First-principles data

HSE06-D3(BJ)//r2SCAN+rVV10 predicts that the etch step (*O)3Si(OSi(CH3)3) + HCl(g) → (*O)2SiCl(OSi(CH3)3) + *OH (HCl breaking the Si-O back bond) on amorphous SiO2 with 2.1 OSiMe3 and 2.1 OH per nm² (at the Si that starts bonded to O at 1.59, O at 1.61, O at 1.65 and O at 1.65 Å, whose 1.65 Å bond breaks, 1.45 nm² cell) (remark: one patch of a glass that a learned potential made; one site of one small amorphous model) has a calculated initial thin-slab band gap including surface states of 6.50 eV, a pre-reaction highest occupied energy level of the slab with respect to vacuum of -7.68 eV, an E_LUMO − E_vac of the slab before reaction of -1.18 eV, a calculated thin-slab band gap including surface states at the transition state of 6.01 eV and a calculated electronic gap of the thin slab model with surface-bound products, counting surface states of 6.45 eV.
HSE06-D3(BJ)//r2SCAN+rVV10 predicts that the etch step (*N)2SiF2 + HF(g) + H2O(g) → (*N)SiF3 + *NH + H2O(g) (HF breaking the Si-N back bond, with H2O as the proton's relay; once the site has reacted with 1 HF) on amorphous Si3N4 surface bearing 4.3 fluorine atoms and 4.3 NH groups per square nanometer (at the Si that starts bonded to F at 1.58, F at 1.58, N at 1.72 and N at 1.74 Å, whose 1.72 Å bond breaks, 1.16 nm² cell) (remark: one patch of a glass that a learned potential made; one site of one small amorphous model; the surface is metastable, as it has a lower form) has a calculated initial thin-slab band gap including surface states of 5.04 eV, a pre-reaction highest occupied energy level of the slab with respect to vacuum of -6.97 eV and an E_LUMO − E_vac of the slab before reaction of -1.93 eV.
HSE06-D3(BJ)//r2SCAN+rVV10 predicts that the reaction AsH2C(CH3)3(g) → AsHC(CH3)3* + H* (dissociative adsorption) at the two atoms of one dimer (bare Si and bare Si) on otherwise passivated Si(001)-(2×1):Cl surface (2.36 nm² cell) (remark: its k-points omit Γ, so the gap may be too wide) has a calculated band gap of the thin slab before the reaction step (surface states included) of 1.56 eV, a vacuum-aligned highest occupied eigenvalue of the initial slab of -6.31 eV, a vacuum-referenced LUMO level of the slab prior to the reaction of -4.75 eV, a calculated band gap of the thin slab at the transition state (surface states included) of 1.67 eV and a calculated E_gap (thin slab, incl. surface states, products adsorbed) of 2.28 eV.
HSE06-D3(BJ)//r2SCAN+rVV10 gives the etch step (*Ge)SiCl3 → *GeCl + SiCl2(g) (SiCl2 leaving; once the site has reacted with 2 Cl2) on Si0.5Ge0.5(100)-(2×1), with one Cl on each dimer atom (at the Si that starts bonded to Cl at 2.07, Cl at 2.07, Cl at 2.08, Cl at 2.69 and Ge at 2.55 Å, whose 2.07 Å bond breaks, whose 2.55 Å bond breaks, 1.22 nm² cell) (remark: includes the strain of a crowded layer; its k-points omit Γ, so the gap may be too wide; one random arrangement of the alloy) a calculated initial thin-slab band gap including surface states of 1.97 eV, a pre-reaction highest occupied energy level of the slab with respect to vacuum of -6.76 eV, an E_LUMO − E_vac of the slab before reaction of -4.78 eV and a calculated thin-slab band gap including surface states at the transition state of 1.68 eV.